* La3Ag3As4 in I-43d: r²SCAN volumetric mass density 7.29 g/cm3, decomposition energy (negative if stable) 211 meV per atom, energy of cohesion 4.10 eV atom⁻¹
* orthorhombic Na₂Pd₃O₄ in Immm, (100) surface: r2SCAN+rVV10 ionisation potential from a semi-local functional 3.13 eV, χ (semilocal DFT) 2.52 eV
* orthorhombic copper germanium telluride (Cu₂GeTe₃) in Imm2, compare: mixture: PBEsol against the same mixture relaxed again formation energy with respect to competing phases (PBEsol) 17 meV per atom
* monoclinic Cu₂HgSnTeSe₃ in Cm: HSE theoretical bandgap energy 0.26 eV
* orthorhombic BaTm₂Te₄ in Pnma, (100) surface: r²SCAN surface energy γ 0.43 J/m^2
* tetragonal Pb₈Zr₄Ti₃GeO₂₄ in I4mm: r2SCANh formation energy -2.50 eV atom⁻¹
* monoclinic Cu₂ZnSiTe₂Se₂ in C2, lithium at the zinc position: the study of a defect (r2SCAN, against HSE06's band edges) mid-gap defect formation energy in the most favourable chemical-potential limit -0.07 eV
* orthorhombic Nb₄AlC₂ in Cmcm, (130) surface: RPBE hydrogen adsorption energy calculated with the RPBE functional -1.15 eV, RPBE Ead(OH) -1.588 eV, RPBE adsorption energy of H relative to that of OH 0.44 eV